{"compound": "H_i near the interfaces of Hf0.5Zr0.5O2 with a SiO2 interlayer on Si(001)", "system": "3.1 Å into the amorphous Hf0.5Zr0.5O2 from interface 2, the first interface of SiO2 with Hf0.5Zr0.5O2, bonded to 1 O at charge +1, bonded to 2 Hf + 1 Zr at charge -1", "method": "HISS", "remark": "one site in one model; a metastable level in HSE06; the H stays a proton, with its electrons on the stack's own atoms; the same calculation in HSE06 missed its lab check", "transition level above valence band of Si (0/-1) [eV]": 1.00}
{"compound": "zirconium(IV) oxide", "space_group": "P42/nmc", "system": "indium replacing zirconium (InZr)", "method": "HSE06", "remark": "this charge state isn't settled", "displacement of the In atom from the lattice site (charge +1) [Å]": 0.13}
{"compound": "bare MgO(100) surface", "system": "F atom (bonded to C, and to Mg of the surface; F-C 1.52 Å, F-surface Mg 2.08 Å) of intact adsorbed hexafluorobutadiene, areal coverage of 0.71 per square nanometer", "method": "HSE06 ΔSCF on r2SCAN+rVV10 geometries", "remark": "not checked against measurements; at best metastable, as a reacted form is lower", "core-level F 1s binding-energy shift (relative to F bonded to C in gaseous C4F6, 1.35 Å from its heavy neighbour) [eV]": -3.66}
{"compound": "α-cristobalite SiO2(101) with 4.9 single silanols per nm²", "system": "band of the C-C stretch of CH3 bonded to C (mixed with the antisymmetric N-C stretch of CH2 bonded to C and N; rock of CH3 bonded to C; one mode per cell) at the reacting site after the step O-SiMe3* + SiH2(NEt2)2 → O-SiH2(NEt2)* + SiMe3(NEt2) (earlier: SiMe3(NMe2) binds at O-H and loses NMe2 as HNMe2), 1.6 nm² cell", "method": "PBEsol", "remark": "the product may have lower forms", "mean length of the stretching bonds [Å]": 1.519}
{"compound": "ZnTe", "space_group": "F-43m", "system": "Cu on Zn's site, net spin 1 μB at charge 0 and 0 μB at charge -1", "method": "DD-r2SCAN", "remark": "from an extrapolated curve; such barriers missed their lab check, and real ones can be far lower", "classical capture barrier from the configuration-coordinate curves (hole capture at charge -1) [eV]": 0.25}
{"compound": "gaseous TeMe(OtBu)", "system": "name: (tert-butoxo)(methyl)tellurium", "method": "G0W0@ωB97X-D3(BJ)//ωB97X-D3(BJ)", "remark": "not checked against measurements", "binding energy of occupied level 8 (counted from the highest, with levels of like energy grouped) [eV]": 14.0, "binding energy of occupied level 9 (counted from the highest, with levels of like energy grouped) [eV]": 14.6, "binding energy of occupied level 10 (counted from the highest, with levels of like energy grouped) [eV]": 15.4, "binding energy of occupied level 11 (counted from the highest, with levels of like energy grouped) [eV]": 15.8, "binding energy of occupied level 12 (counted from the highest, with levels of like energy grouped) [eV]": 17.6, "binding energy of occupied level 13 (counted from the highest, with levels of like energy grouped) [eV]": 19.4}
{"compound": "pristine Cu(111)", "system": "N atom (bonded to 2 C and Ge, and to Cu of the surface) of intact adsorbed Ge(NMe2)4, areal coverage of 1.14 per square nanometer", "method": "r2SCAN ΔSCF on r2SCAN+rVV10 geometries", "remark": "its lab check passed, but had no case like this; the hole is probably overscreened in this small cell", "core-level N 1s binding energy (from the Fermi level, calibrated to one measured line) [eV]": 399.38}
{"compound": "amorphous gallium-zinc oxide (1:1 Ga:Zn)", "system": "Zn atom (neighbours O at 1.92, 2.11 and 2.14 Å; H at 1.57 Å; nearest metal Ga at 2.85 Å; 1.57 Å from the defect) at an O vacancy holding one H (charge -1; as H on metal; the missing O was bonded to 1 Ga and 2 Zn; nearest metals Zn at 1.5 Å, Zn at 2.1 Å, Ga at 2.7 Å, Ga at 2.9 Å and Ga at 3.4 Å)", "method": "r2SCAN", "remark": "such values missed their lab check; a learned potential made the glass; metals trap two of the electrons", "quadrupole coupling C_Q of ⁶⁷Zn [MHz]": -31.6, "field-gradient asymmetry η": 0.66}
{"compound": "nickel disilicide", "space_group": "Fm-3m", "system": "vacancy-assisted zinc migration, substitutional on the Si site, paired with a Si vacancy, chemical potentials limited by the elemental phases or spontaneous vacancy formation, competing compounds neglected", "method": "PBEsol on r2SCAN geometries", "remark": "the same calculation in r2SCAN missed its lab check; an upper bound; diffusion in real samples may be far faster", "activation energy of diffusion with equilibrium vacancies (Ni-rich) [eV]": 1.49, "activation energy of diffusion with equilibrium vacancies (Si-rich) [eV]": 2.17}
{"compound": "rutile titanium(IV) oxide", "space_group": "P42/mnm", "system": "platinum replacing titanium (PtTi), charge +1, spin 1/2, about C1 symmetry, nucleus: Pt with 6 O at 1.90 to 1.99 Å, part of the defect, 1.9 Å from the atom with the most spin", "method": "HSE06", "remark": "transition-metal guests' couplings missed their lab check; much of the isotropic part may be the PAW potential's error; the orbital term is left out, and may be large", "principal ¹⁹⁵Pt hyperfine value (smallest in size) [MHz]": -383, "principal ¹⁹⁵Pt hyperfine value (middle in size) [MHz]": -394, "principal ¹⁹⁵Pt hyperfine value (largest in size) [MHz]": -818, "core-polarization part of the isotropic ¹⁹⁵Pt hyperfine coupling [MHz]": -644}
{"compound": "3C-carborundum", "space_group": "F-43m", "system": "calcium replacing silicon (CaSi), net charge: -1, unpaired electrons: 1", "method": "r2SCAN + T-matrix", "remark": "not checked against measurements; the defect's scattering is probably a little low; a charged defect's resonance can depend on the cell's size; leaves out scattering by the defect's spin or reorientation", "lowest resonant phonon-scattering frequency (sharp or broad, from the scattering phase shifts) [THz]": 4.9}
{"compound": "the transition state of the gas-phase protolysis Ta((CH3)3CN)(N(CH3)2)3 + CH3OH → Ta((CH3)3CN)(N(CH3)2)2(CH3O) + HN(CH3)2", "system": "singlet path", "method": "ωB97X-D3(BJ)", "H-N distance (forming bond) [Å]": 1.38, "H-N Mayer bond order (forming bond)": 0.34}
{"compound": "hydrogen-passivated germanium (110) surface outside the reaction site", "system": "reaction Si2H5* + H* → SiH2* + SiH4(g) (elimination from an adsorbed fragment; the group's SiH3 leaves with the other site's H) at two bonded surface atoms (Ge-Si2H5 and Ge-H), 1.36 nm² simulation cell", "method": "rev-vdW-DF2//r2SCAN+rVV10", "remark": "not checked against measurements", "reaction energy (to the separated products, at the best site found) [eV]": 1.50}
{"compound": "aluminium nitride", "system": "yttrium replacing aluminum adjacent to zirconium replacing aluminum (YAl–ZrAl), charge -1, spin 1, about Cs symmetry, nucleus: N with 2 Al at 1.80 Å, 1 Zr at 2.10 Å and 1 Y at 2.25 Å, 2.1 Å from the atom with the most spin", "method": "HSE06", "remark": "sensitive to the k-mesh", "net p spin on the atom (in its PAW sphere) [electrons]": 0.006}
{"compound": "rutile germanium(IV) oxide", "space_group": "P42/mnm", "system": "vacant Ge lattice site, charge state -4", "method": "r2SCAN + T-matrix", "remark": "not checked against measurements; the defect's scattering is probably a little low; a charged defect's resonance can depend on the cell's size; the change in the bonds probably reaches beyond the atoms calculated; a lower structure may have been missed; this charge state may not be the stable one", "lowest resonant phonon-scattering frequency (sharp or broad, from the scattering phase shifts) [THz]": 4.6}
{"compound": "beta-gallium sesquioxide", "space_group": "C2/m", "system": "calcium replacing gallium adjacent to nitrogen replacing oxygen (CaGa–NO), +3 charge state, total spin 1/2, 3-coordinate O site (average O–Ga distance 1.91 Å) and 6-coordinate Ga site (average Ga–O distance 2.00 Å), approximate point group C1", "method": "HSE06", "net spin on all the Ca atoms [electrons]": 0.00, "net spin on all the Ga atoms [electrons]": 0.03, "net spin on all the N atoms [electrons]": 0.64, "net spin on all the O atoms [electrons]": 0.32}
{"compound": "near-interface V_O, SiO2 on the polar faces of Al0.25Ga0.75N", "system": "a-SiO2, 5.6 Å from interface 1 on metal-polar Al0.25Ga0.75N(0001), site with 2 Si neighbours", "method": "HSE06", "remark": "one site in one model", "net spin moment (charge state 0) [μB]": 0.00, "shortest distance across the vacancy, Si-Si (charge state 0) [Å]": 2.68}
{"compound": "B-substituted GaAs (F-43m, 3.12% B occupancy on the Ga site, 6.9×10²⁰ cm⁻³)", "system": "neutral dopants in a periodic supercell, undoped r2SCAN lattice parameters, without SOC", "method": "LAK on r2SCAN geometries", "remark": "not checked against measurements", "energy of the conduction valley at L relative to the band edge (undoped host) [eV]": 0.269, "change on doping in the energy of the conduction valley at L relative to the band edge [eV]": 0.093}
{"compound": "bare GaN(10-10) surface", "system": "ordered monolayer of the amine C18H39N (R-NH2 → RNH2*, R = octadecyl), 2-molecule cell, 4.06 molecules/nm²", "method": "r2SCAN+rVV10 on rev-vdW-DF2 geometries", "remark": "this kind of calculation missed its lab check; such changes were mostly too negative; protons moved, so the layer isn't quite the equation's product", "change in work function on coating (the step in the vacuum level, with no band bending) [eV]": -1.64}
{"compound": "shorted capacitor of polar (Pca21) Hf0.5Zr0.5O2 (001) on Ti-ended TiN(111) and under Ta-ended TaN(111)", "system": "8 cation planes thick, ordered alloy, rock-salt TiN and rock-salt TaN strained to fit the film, abrupt single-domain model, polarization counted from cubic fluorite, polarized away from the top interface", "method": "RPBE on r2SCAN+rVV10 geometries", "remark": "not checked against measurements; an electrode reconstructed; the film became distorted at an interface", "out-of-plane electric field in the film (negative if it opposes the polarization) [MV/cm]": -3.4}
{"compound": "amorphous indium-gallium oxide (1:5 In:Ga)", "system": "Ga atom (bonded to 6 O; 3.49 Å from the defect) at an O vacancy holding one H (charge -1; as H on metal; the missing O was bonded to 1 In and 2 Ga; nearest metals In at 1.8 Å, Ga at 2.0 Å, Ga at 2.2 Å, Ga at 3.3 Å and Ga at 3.5 Å)", "method": "HSE06 on r2SCAN geometries", "remark": "such values missed their lab check; a learned potential made the glass; metals trap two of the electrons, and in HSE06 such forms are almost never as stable as charge +1", "quadrupole coupling C_Q of ⁷¹Ga [MHz]": -29.8}
{"compound": "amorphous oxide with a metal composition of In:Ga:Zn = 1:3:6", "system": "metal with the most spin at an O vacancy holding one H (charge 0; with one electron trapped on metals)", "method": "HSE06 on r2SCAN geometries", "remark": "not checked against measurements; a learned potential made the glass; this method's Ga and In couplings were 30 to 70% too small in two measured radicals; the isotropic part lacks core polarization; such forms are almost never the stable ones; most sites may ionize in a larger cell", "isotropic ¹¹⁵In hyperfine coupling (mean over 4 sites where that is In) [MHz]": 5868, "isotropic ¹¹⁵In hyperfine coupling (lowest of 4 sites where that is In) [MHz]": 4718, "isotropic ¹¹⁵In hyperfine coupling (highest of 4 sites where that is In) [MHz]": 7011, "scatter (1σ) of the isotropic ¹¹⁵In hyperfine coupling (over 4 sites where that is In) [MHz]": 989}
{"compound": "elemental silicon", "system": "substitutional gold adjacent to an interstitial chromium atom (Au_{Si}–Cr_{i}), charge -1, spin 2, about Cs symmetry, nucleus: Si with 3 Si at 2.34 to 2.36 Å, 1 Au at 2.48 Å and 1 Cr at 2.68 Å, 2.68 Å from the atom with the most spin, mean of 2 alike", "method": "r2SCAN on HSE06 geometries", "remark": "sensitive to the k-mesh; the isotropic part lacks core polarization", "isotropic ²⁹Si hyperfine coupling a [MHz]": 29.6, "axial ²⁹Si hyperfine coupling b (A∥ = a + 2b) [MHz]": 3.62}
{"compound": "4H-SiC:V (P63mc, 1.56% of Si sites, [V] = 7.6×10²⁰ cm⁻³)", "system": "r2SCAN cell dimensions of the dopant-free crystal, periodic neutral dopants, k site 4-fold coordinated by C, local point group m, spin-orbit effects excluded", "method": "HSE06 on r2SCAN geometries", "remark": "not checked against measurements; another form is close in energy, and other methods may prefer it", "calculated mean energy of the second-lowest majority-spin V d level in the gap (above the valence band edge) [eV]": 2.81, "calculated bottom of the second-lowest majority-spin V d level in the gap (above the valence band edge) [eV]": 2.76, "calculated top of the second-lowest majority-spin V d level in the gap (above the valence band edge) [eV]": 2.84, "filling of the second-lowest majority-spin V d level in the gap [%]": 0.0, "share on V of the second-lowest majority-spin V d level in the gap [%]": 83}